First-principles data

Formula  Space group  Case  Theory  Remark  Result
orthorhombic SrHfO₃ (strontium hafnium oxide)  Imma, orthorhombic  -1.5% biaxial strain in the (001) plane  DFT (PBE)  -  E_strained − E_unstrained 6.024 meV/atom; direction-averaged in-plane stress σ_ip (positive for tension) -4.521 GPa
tetragonal Pb₃Na  P4/mmm, tetragonal  -2.25% biaxial strain in the (110) plane, other dimensions held  SevenNet-0 (machine-learned potential)  doubtful  E_strained − E_unstrained 6.976 meV/atom; direction-averaged in-plane stress σ_ip (positive for tension) -1.744 GPa
trigonal ZnBeSeTe  P3m1, trigonal  +0.75% biaxial strain in the (0001) plane  PET-OMat-S (machine-learned potential)  -  E_strained − E_unstrained 1.000 meV/atom; direction-averaged in-plane stress σ_ip (positive for tension) 0.912 GPa
tetragonal CuSiP₂  I-42d, tetragonal  -1.2% biaxial strain in the (001) plane  PET-OMat-S (machine-learned potential)  -  E_strained − E_unstrained 1.502 meV/atom; direction-averaged in-plane stress σ_ip (positive for tension) -1.054 GPa
orthorhombic ZnCuMg  Imma, orthorhombic  +3% uniaxial strain along [100]  SevenNet-0 (machine-learned potential)  -  E_strained − E_unstrained 2.095 meV/atom; uniaxial stress (tension positive) 1.429 GPa
IrO2  P42/mnm  -3% biaxial strain in the (001) plane  PET-OMAD-S (machine-learned potential)  -  E_strained − E_unstrained 30.33 meV/atom; direction-averaged in-plane stress σ_ip (positive for tension) -16.18 GPa
Fe3PtNi3  R3m  -1.2% biaxial strain in the (0001) plane  DFT (PBE)  doubtful  E_strained − E_unstrained 4.328 meV/atom
tetragonal Co₂RhTa  P4/mmm, tetragonal  +1.5% biaxial strain in the (100) plane  PET-OMat-S (machine-learned potential)  -  E_strained − E_unstrained 5.860 meV/atom; direction-averaged in-plane stress σ_ip (positive for tension) 4.635 GPa